First-principles data

Compound, Case, Theory, Nearest-neighbor B-Ga distance (charge state -1) [angstrom]
gallium(III) antimonide, B interstitial defect (B_i), HSE06 hybrid DFT, 2.00